First-principles data

Calculations on Mn₂La₃N₅(100) surface (Immm) (5.4 Å film) with HISS (remark: not the ground state) yield a magnetic moment of 0.48 μ_B/atom.
Calculations on Al₂Mn(010) surface (Fddd) (3.9 Å film) with DFT (LDA) yield a magnetic moment of 0.90 μ_B/atom.
Calculations on NbTbBa₂O₆(100) surface (I4/m) (5.9 Å film) with DFT-PBEsol yield a magnetic moment of 0.60 μ_B/atom.
With DFT-PBEsol, we obtain for Rh₇Cr₃(110) surface (C2/m) (14.4 Å film) (remark: not the ground state) a magnetic moment of 0.47 μ_B/atom.
Calculations on Sc2Mn2CoAl (C2/m) with optB86b-vdW yield a magnetic moment of 0.28 μ_B/atom.
With LDA+SOC, we obtain for InNi₂Np₂(100) surface (P4/mbm) (3.5 Å film) (remark: not the ground state) a magnetic moment of 1.47 μ_B/atom.
With LDA+U, we obtain for GaVO₃(110) surface (Cmcm) (9.0 Å film) (remark: not the ground state) a magnetic moment of 0.27 μ_B/atom.
With r2SCAN+SOC, we obtain for the (100) surface of LaMn2SiN (Cmcm) (3.8 Å film) (remark: not the ground state) a magnetic moment of 1.14 μ_B/atom.
Calculations on RhMnSrGe₂(100) surface (I4̄m2) (6.2 Å film) with DFT-PBEsol yield a magnetic moment of 0.62 μ_B/atom.
Calculations on MoCu₂O₅ (C2/m) with DFT-HSE06 yield a magnetic moment of 0.25 μ_B/atom.
With HSE12, we obtain for GaCoMn (I4mm) a magnetic moment of 1.77 μ_B/atom.
Calculations on CuPt₃Co₂(101) surface (P4/mmm) (10.4 Å film) with EV93 yield a magnetic moment of 0.82 μ_B/atom.
With DFT-HSE06, we obtain for Al₆Co₅Pt (Cmmm) a magnetic moment of 0.32 μ_B/atom.
Calculations on CoVAs(001) surface (Pnma) (10.3 Å film) with DFT-PBEsol yield a magnetic moment of 0.12 μ_B/atom.
Calculations on L10 CoNi (P4/mmm) with rMGGAC yield a magnetic moment of 1.30 μ_B/atom. Experiment gives Co0.5Ni0.5 (alloy, Fm-3m) a saturation moment per atom of 1.14 μB.
Calculations on the (10-10) surface of Ti2CoGa3 (P63/mmc) (8.7 Å film) with DFT-HSE06 yield a magnetic moment of 0.60 μ_B/atom.
With DFT-HSE06, we obtain for Ni₂PtFe₆(100) surface (C2/m) (10.5 Å film) a magnetic moment of 2.32 μ_B/atom.
Calculations on GaCuMn(112̄0) surface (P6₃/mmc) (8.2 Å film) with BEEF-vdW yield a magnetic moment of 1.15 μ_B/atom.
With DFT-HSE06, we obtain for CuCr₃TiTe₈ (R3m) a magnetic moment of 0.65 μ_B/atom.
With DFT (LDA), we obtain for Fe₂NaSb₂ (I4/mmm) a magnetic moment of 0.86 μ_B/atom.
With DFT-PBEsol, we obtain for Al₁₀IrNi₃Co₄Pt₂ (Cm) a magnetic moment of 0.10 μ_B/atom.
Calculations on CoRuSi₂(001) surface (P2₁) (9.2 Å film) with DFT-PBEsol yield a magnetic moment of 0.00 μ_B/atom.
Calculations on Ir2BiO6 (P-31m) with DFT (LDA) (remark: not the ground state) yield a magnetic moment of 0.21 μ_B/atom.
Calculations on lanthanum vanadite(100) surface (Pnma) (11.0 Å film) with DFT-HSE06 (remark: not the ground state) yield a magnetic moment of 0.40 μ_B/atom.
Calculations on Fe3CoNi (P4mm) with DFT-r2SCAN yield a magnetic moment of 2.08 μ_B/atom.
With HSE12s, we obtain for Ag₃MnS₄ (I4̄2m) a magnetic moment of 0.25 μ_B/atom.
Calculations on VTiO₄(110) surface (I4₁md) (11.4 Å film) with r2SCAN+D3(BJ) yield a magnetic moment of 0.17 μ_B/atom.
Calculations on a (100) thin film of NiPtFeMo (about 7 Å thick) with DFT-PBEsol yield a magnetic moment of 0.47 μ_B/atom.
With rMS-RPBEl, we obtain for PbFe2SnO6 (Pmn21) (remark: not the ground state) a magnetic moment of 0.75 μ_B/atom.
With HSE12s, we obtain for the (110) surface of MnCo2Al3 (P4/mmm) (6.0 Å film) a magnetic moment of 1.20 μ_B/atom.
Calculations on a (110) thin film of NiRh₂Cs₂S₄ (about 8 Å thick (on the ordered crystal's own axes), with O for the outermost S) with BEEF-vdW yield a magnetic moment of 0.07 μ_B/atom.
With DFT-r2SCAN, we obtain for Co₂IrW(110) surface (Cmcm) (9.1 Å film) a magnetic moment of 0.60 μ_B/atom.